Simulation summary

RPBE-D3(0) on r2SCAN+rVV10 geometries predicts that one Ar atom on free-standing monolayer 1H-WSe2 with two Se vacancies, one in each face and as close as they can be (at the transition state for passing through) (remark: bonds of the sheet break open; new bonds form within the sheet) has a largest antiparallel atomic moment, magnitude in the PAW sphere of 0.23 Bohr magnetons and a largest on-site moment in the PAW sphere, magnitude of 0.23 Bohr magnetons.